Q: What does TASK give for an In dangling bond (back-bonded to two P and one O) near the HfO2/In-terminated InP(001) interface (1.0 Å into the InP from interface 2, the lower cation-terminated (001) face of InP against HfO2) (remark: one site in one model; one charge is only metastable; the carrier is trapped on other atoms nearby; the same calculation in HSE06 failed its lab check on Si and SiC)?
A: The energy of the +1/0 transition level relative to the valence-band edge of InP is 1.95 eV and the energy of the +1/-1 transition level relative to the valence-band edge of InP is 1.79 eV.

Q: What does HISS give for an In dangling bond (backed by two P and one O) with Si in place of the In near the interface of Al2O3 on In-terminated InP(001) (0.4 Å into the InP from interface 1, the upper cation-terminated (001) face of InP against Al2O3) (remark: one site in one model; the defect moves or rebonds away from this site; the same calculation in HSE06 missed its lab check)?
A: The energy of the +2/+1 transition level relative to the valence-band edge of InP is 0.98 eV.